PBEsol ΔSCF on r2SCAN+rVV10 geometries predicts that an N atom (in C3H8N; bonded to 2 C, and to Si of the surface) of the adsorbed product of the step Si-H* + Hf(NEtMe)4 → Si-NEtMe* + HfH(NEtMe)3 on H-terminated Si(100)-(2×1) (one H per dimer atom) (adsorbate coverage of 0.85 per nm²) (remark: not checked against measurements; the product may have lower forms) has an E$_B$(N 1s) − E$_B$(N 1s of N bonded to 2 C and one Hf in gaseous TEMAH) of -0.10 eV.
r2SCAN+rVV10 gives the band of the rock of CH3 bonded to N (the 3rd highest in wavenumber of 3 such; 2 modes per cell) at the reacting site before the step O-Hf(C5H5)(NMe2)(OH)* + H2O → O-Hf(C5H5)(OH)2* + HNMe2 (earlier: HfCp(NMe2)3 binds at O-H and loses NMe2 as HNMe2, then H2O replaces the grafted group's NMe2 with OH, releasing HNMe2) on α-cristobalite SiO$_2$(101) surface with 4.9 single silanol groups per nm² (cell area 1.6 nm²) (remark: such values missed their lab check in r2SCAN+rVV10) an ω$_{harm}$ (lowest mode of the band) of 1077 cm⁻¹ and an upper end of the band's harmonic frequency range of 1103 cm⁻¹.
B3LYP-D4/C-PCM gives the second transition state in the aqueous cleavage of the Si-H bond of Si(CH3)3-H (a cluster model of hydrogen-rich SiC or SiCO) by water (3 further explicit waters, in pure water, direct path with no adduct; at this point: H transfer) a Si–H(leaving group) distance of 3.712 Å and a magnitude of the unstable-mode frequency of 1274 cm⁻¹.
harmonic transition-state theory on rev-vdW-DF2 gives the reaction Ti(N(CH3)2)4* → Ti(N(CH3)2)3* + N(CH3)2* on Si-terminated C54-TiSi2(111) precovered with 8.8 Si per nm² (surface cell area 1.82 nm²) (remark: this method missed its lab check on clean surfaces' barriers; the surface itself rearranges; the barrier may be far too high, as the path may not begin at the reactant's lowest pose; the search may have missed a lower arrangement of the layer) a log10(k$_{rev}$/s⁻¹) at 300 °C, per site at unit coverages of 3.1.
PBEsol on HSE06 geometries gives chromium substituting for gallium (Cr$_{\mathrm{Ga}}$) in GaP (charge 0, spin 3/2, about C3v symmetry, nucleus: P with 3 Ga at 2.35 Å and 1 Cr at 2.38 Å, 2.38 Å from the atom with the most spin) (remark: the isotropic part lacks core polarization; in a test radical the isotropic part was over 25% off the all-electron value) a ³¹P isotropic hyperfine interaction a$_{iso}$ of -15.2 MHz and a dipolar ³¹P hyperfine coupling T (A∥ = A$_{iso}$ + 2T) of 2.71 MHz.
PBEsol gives the Ruddlesden-Popper phase Ca$_4$Zr$_3$O$_{10}$ ((001) film at +2% biaxial strain, space group Pc) (remark: not checked against measurements; the Ruddlesden-Popper cell can't hold tilts that may lower it) a strain-induced energy change ΔE from the zero-stress state of 190.8 meV per formula unit and a mean biaxial stress (negative if compressive) of 4.5 GPa.
r2SCAN+rVV10 predicts that the reaction Ti-O + HCl → Ti-Cl + H-O of one molecule with one Ti-O bond in amorphous TiO2 (at one 1.92 Å bond picked for a low transition state, with the attacked Ti bonded to 5 O, and the leaving O to 3 Ti at angles of 101° and 131° to the bond) (remark: a learned potential made the glass; other bonds change too; the attacked bond doesn't fully break) has a ΔE$_{ZPE}$ for the reaction (starting from the free gas and the empty glass) of 0.16 eV.
HSE06-D3(BJ)//r2SCAN+rVV10 gives the reaction Hf* + 4 F* + SiI4(g) → Hf vacancy + HfF3I(g) + SiFI3(g) at a top Hf atom (originally bonded to 6 F) on amorphous HfOF2 (1.39 nm² cell) (remark: r2SCAN+rVV10 missed its lab check on which materials etch; one site of one small amorphous model) an energy change of the overall reaction per etched atom of 2.39 eV.
r2SCAN gives the metal with the most spin at an O vacancy holding one H (charge 0; with one electron trapped on metals) in amorphous 2:3:1 indium-gallium-zinc oxide (remark: not checked against measurements; a learned potential made the glass; this method's Ga and In couplings were 30 to 70% too small in two measured radicals; the isotropic part lacks core polarization; such forms are almost never the stable ones; some sites may ionize in a larger cell; some sites have a separate and much higher structure than the next lower charge's) an isotropic ⁶⁹Ga hyperfine coupling, mean over 13 sites where that is Ga of 2071 MHz, a minimum ⁶⁹Ga A$_{iso}$ over 13 sites where that is Ga of 894 MHz, an A$_{iso}$(⁶⁹Ga), maximum over 13 sites where that is Ga of 3389 MHz and a 1σ spread of ⁶⁹Ga A$_{iso}$ over 13 sites where that metal is Ga of 897 MHz.
RPBE on rescaled r2SCAN geometries predicts that He trapped at a vacancy of Al in TiAlN$_2$ (I4$_1$/amd) (He next to 6 N and 4 Al, one Ti atom moved from its own site to a site of Al, including the vacancy's formation, He taken from He gas, removed Al referred to the pure element) (remark: not checked against measurements) has an E$_{sol}$ (no ZPE) of 2.17 eV and an E$_{sol}$ incl. r2SCAN ZPE of 2.28 eV.
PBEsol ΔSCF on r2SCAN+rVV10 geometries gives a surface N atom (bonded to H and 2 Si; 0.3 Å below the adsorbate-free surface's top heavy atom) beside reacted SiH(NMe2)3 (split into C6H18N3Si (on N and Si) and H (on N)) on clean β-Si$_3$N$_4$(0001) surface (adsorbate coverage of 0.67 per nm²) (remark: its lab check passed, but had no case like this; the surface is metastable, as it has a lower form; other products may be lower) a N 1s BE (vs. E$_{vac}$ of the adsorbate-free surface, one-point calibration to experiment) of 403.69 eV and a XPS chemical shift of N 1s from the substrate component of 0.88 eV.
HISS gives Li on Al's site in wurtzite AlN (P63mc) (net spin 1 μB at charge -1 and 0 μB at charge -2) (remark: such values missed their lab check) a vertical emission energy for radiative electron capture at charge state -1 of 3.32 eV, an E$_{opt}$ (vertical), electron photoionization to the conduction band from charge -2 of 5.29 eV, an E$_{em}$^vert (h⁺ capture, initial q = -2) of 1.32 eV and a vertical optical transition energy for hole ionization at q = -1 of 3.29 eV.
r2SCAN ΔSCF on HSE06 geometries gives a Ga atom (bonded to 2 N at 1.91 to 1.94 Å and 1 Ga at 2.47 Å; 2.5 Å from the defect's centre; 1.4 Å into the GaN from the interface at the Ga face (0001) of GaN) at an N vacancy with added F (charge 0; 0.2 Å into the GaN from the interface at the Ga face (0001) of GaN) in a stack of SiO$_2$/GaN (polar faces) (remark: atoms' shifts narrowly missed their lab check; one small model of the interface) a Ga 2p CLS vs. the mean BE in the defect-free GaN interior of 0.21 eV.
HSE06-D3(BJ)//r2SCAN+rVV10 predicts that the ligand transfer O* + TiF4 → O-TiF3* + F*, which hands F to a top Ga atom (originally bonded to 3 O) on clean β-Ga$_2$O$_3$(010) (1.37 nm² surface cell) (remark: not checked against measurements; includes a rearrangement of the surface; other bonds change too; the surface is metastable, as it has a lower form) has a reaction energy relative to the separated reactants, at the most favorable site found of -3.90 eV.
RPBE at r2SCAN's lattice gives a complex of scandium substituting for silicon and phosphorus substituting for silicon (Sc$_{\mathrm{Si}}$–P$_{\mathrm{Si}}$) in 4H-SiC (4H polytype, charge 0, C1 symmetry, local vibrational mode: the only one, mostly of atoms other than the defect's P, in a phonon gap) (remark: its lab check passed, but had no case like this) a ν$_{harm}$ of 679 cm⁻¹.
G0W0@ωB97X-D3(BJ)//ωB97X-D3(BJ) gives gaseous Si(nPr)Cl3 (name: trichloro(propyl)silane) an ionisation energy of occupied level 1, counted from the highest, degenerate levels grouped of 11.3 eV, an ionisation energy of occupied level 2, counted from the highest, degenerate levels grouped of 11.7 eV, an ionisation energy of occupied level 3, counted from the highest, degenerate levels grouped of 12.1 eV, an ionisation energy of occupied level 4, counted from the highest, degenerate levels grouped of 12.5 eV, an ionisation energy of occupied level 5, counted from the highest, degenerate levels grouped of 12.6 eV and an ionisation energy of occupied level 6, counted from the highest, degenerate levels grouped of 12.9 eV.